Computed values

- low-density amorphous structure of InGaZnO4 at 5.24 grams per cubic centimetre, In atom (with a share of the trapped electrons; neighbours O at 2.16, 2.18 and 2.19 Å; nearest metal Ga at 3.07 Å; 2.86 Å from the defect) at interstitial H (charge -1; as a hydroxyl; nearest metals Zn at 2.4 Å, In at 2.7 Å, Zn at 2.8 Å, In at 2.9 Å and In at 2.9 Å): LAK on r2SCAN geometries (remark: such values missed their lab check, which had only other elements; a learned potential made the glass; it may ionize in a larger cell; metals trap two of the electrons, and in HSE06 such forms are almost never as stable as charge +1) ¹¹⁵In quadrupolar coupling constant C_Q -103 MHz, EFG tensor asymmetry 0.47